With PBE, we obtain for In3GaSb4 [P-43m] a unit-cell parameter a of 6.533 Å.
Calculations on Ge9Si [R3m] with LDA yield a unit-cell parameter a of 3.958 Å and a cell length c of 48.40 Å.
With PBE, we obtain for InN4Sc2Y [Pmm2] a unit-cell parameter a of 3.304 Å, a unit-cell edge length b of 4.677 Å and a cell length c of 6.596 Å.
Calculations on Ta substituting for Mo (next to 8 Mo) in Mo3Re [P4/mmm] (8.33% Ta) with r2SCAN yield a unit-cell parameter a of 4.450 Å, a cell length c of 3.147 Å, a ⟨dNN⟩ (dopant site, 8-fold coordination) of 2.739 Å and a change in average atomic volume of 0.765 %.
Calculations on a substitutional carbon impurity at the nitrogen site (site 2 of 6) in HfN2Zr [Pm] (16.7% C doping) with r2SCAN yield a unit-cell parameter a of 5.613 Å, a unit-cell edge length b of 3.234 Å, a cell length c of 7.923 Å, a ⟨dNN⟩ (dopant site, 6-fold coordination) of 2.276 Å and a change in average atomic volume of 1.276 %.
With r2SCAN, we obtain for a substitutional silicon impurity at the aluminum site in AlInO6ScY [R3] (1 of 4 replaced) a unit-cell parameter a of 5.359 Å, a cell length c of 13.65 Å, a ⟨dNN⟩ (dopant site, 6-fold coordination) of 1.826 Å and a change in average atomic volume of -1.008 %.
Calculations on Bi substituting for Se in Se [P3121] (1 in 27) with PBE+D3(BJ) yield a unit-cell parameter a of 4.072 Å, a cell length c of 5.154 Å, a ⟨dNN⟩ (dopant site, 2-fold coordination) of 2.753 Å and a change in average atomic volume of 0.639 %.
Calculations on N substituting for O (next to 2 Ge and 1 Si) in GeSiO4 [P-421m] (12.5% N) with PBEsol yield a unit-cell parameter a of 4.321 Å, a cell length c of 5.634 Å, a ⟨dNN⟩ (dopant site, 3-fold coordination) of 1.869 Å and a change in average atomic volume of 1.686 %.